First-principles data

[HISS] O on N's site with added H near the interface of Si3N4 on the polar faces of GaN, 3.9 Å into the GaN from interface 1, the Ga face, (0001), of GaN against Si3N4 (remark: one site in one model; not checked against measurements): binding energy (positive if bound) relative to a free H atom (Fermi level at the VBM of GaN) = 3.26 eV, binding energy (positive if bound) relative to a free H atom (Fermi level at mid-gap of GaN) = 1.23 eV, binding energy (positive if bound) relative to a free H atom (Fermi level at the CBM of GaN) = 2.29 eV
[r2SCAN] As_Si–H complex near the interface of HfO2/SiO2 on Si0.75Ge0.25(001) strained to Si, 3.1 Å into the Si0.75Ge0.25 from interface 1, its upper (001) face against SiO2 (remark: one site in one model; not checked against measurements): binding energy (positive if bound) relative to a free H atom (charge +1 before and after) = 1.02 eV
[r2SCAN] near-interfacial V_O defect with one H atom added, a-ZrO2 on a-SiO2, a-ZrO2 side of interface 1, d = 1.2 Å (remark: one site in one model; the defect moves or rebonds away from this site; a lower structure may be missing; the passivant doesn't stay bonded at the defect; includes a wider rearrangement of the stack; not checked against measurements): binding energy (positive if bound) relative to a free H atom (charge +2 before and after) = 0.95 eV
[HISS] nitrogen substituting for oxygen together with added hydrogen near the amorphous Al2O3/amorphous InGa3Zn2O8 interface, a-InGa3Zn2O8 side of interface 1, d = 0.2 Å (remark: one site in one model; a nearby site is lower; a lower state of another sort isn't counted; includes a wider rearrangement of the stack; an unsure charge correction; the passivant doesn't stay bonded at the defect; not checked against measurements): binding energy (positive if bound) relative to a free H atom (charge +5 before and after) = 4.41 eV